Calculated properties

- the aqueous cleavage of the Si-H bond of SiH-H on an edge of a ten-atom cage cut from silicon and capped with H, as on a (100) face (a cluster model of silicon) by water, 3 further explicit waters, in pure water, direct path with no adduct: B3LYP-D4/C-PCM (remark: this method missed its lab check) Gibbs energy rise at 25 °C (between the two points that set ωB97M-V's barrier) 149.7 kJ/mol
- cleavage of the Ge–Ge bond in the Ge cluster model GeH2(GeH3)-GeH3 by aqueous H2F3⁻, direct mechanism with no adduct intermediate, 3 additional explicit waters, etchant concentration 1 mol/L: B3LYP-D4/C-PCM (remark: this method missed its lab check; ωB97M-V's barriers for Ge and SiGe are far above those from measured etch rates) Gibbs energy rise at 25 °C (between the two points that set ωB97M-V's barrier) 163.7 kJ/mol
- aqueous cleavage of the Ga-O bond of [Ga(OH)3-OSi(OH)3]⁻ (a cluster model of a silicate of Ga) by H2O2 (keeping its O-O bond), microsolvated by 3 extra waters, 1 mol/L etchant, metal binds the entering ligand first: B3LYP-D4/C-PCM (remark: this method missed its lab check; the metal has fewer neighbors than in many solids, so may react far more easily than its film; the metal may hold too few waters; ωB97M-V's barriers on metals are below measured ones; forms with a further bridge, which can be much lower, were left out) Gibbs energy rise at 25 °C (between the two points that set ωB97M-V's barrier) 62.7 kJ/mol
- the aqueous cleavage of the Si-N bond of Si(OH)3-N(SiH3)2 (a cluster model of silicon nitride) by F⁻, 3 further explicit waters, etchant at 1 mol/L, associative path: B3LYP-D4/C-PCM (remark: this method missed its lab check; ωB97M-V's Si-N barriers are far below those from measured etch rates) Gibbs energy rise at 25 °C (between the two points that set ωB97M-V's barrier) 93.6 kJ/mol
- the aqueous cleavage of the Si-O bond of Si(CH3)3-OSiH3 (a cluster model of a low-k organosilicate) by water (helped by H2PO4⁻), 3 further explicit waters, etchant at 1 mol/L, direct path with no adduct: B3LYP-D4/C-PCM (remark: this method missed its lab check) Gibbs energy rise at 25 °C (between the two points that set ωB97M-V's barrier) 130.5 kJ/mol
- aqueous cleavage of the Si-O bond of SiF3-OSiH3 (a cluster model of SiO2) by water (helped by NH4⁺), plus 3 explicit H2O, etchant conc. 1 M, proceeding associatively: B3LYP-D4/C-PCM (remark: this method missed its lab check) Gibbs energy rise at 25 °C (between the two points that set ωB97M-V's barrier) 40.7 kJ/mol
- aqueous oxidation of the Si-H bond of Si(BH3⁻)(SiH3)(OH)-H (a cluster model of silicon with boron) by H2O2, 3 additional explicit water molecules, 1 M etchant, single-step oxidation: B3LYP-D4/C-PCM (remark: this method missed its lab check; B3LYP-D4 and ωB97M-V disagree, so the saddle may be misplaced) Gibbs energy rise at 25 °C (between the two points that set ωB97M-V's barrier) 102.9 kJ/mol
- aqueous-phase hydrolysis of the Si-Ge linkage by water in the SiH(OH)2-GeH3 cluster representing SiGe, 3 additional explicit water molecules, pure water, associative mechanism: B3LYP-D4/C-PCM (remark: this method missed its lab check; a lower path may exist; ωB97M-V's barriers for Ge and SiGe are far above those from measured etch rates) Gibbs energy rise at 25 °C (between the two points that set ωB97M-V's barrier) 84.8 kJ/mol